- Ge(111), with one Cl on each top Ge atom, after adsorbing 14.4 O per nm², 1.25 nm² cell: HSE06//r2SCAN+rVV10 (remark: a rebuilt layer, which a real surface needn't reach; r2SCAN+rVV10 missed its lab check on level shifts) shift of the vacuum level from the unmodified surface (against the potential deep in the slab) -0.15 eV